First-principles data

HSE06 run on Zn3InAlO6 (R3m) finished: computed least direct gap = 3.10 eV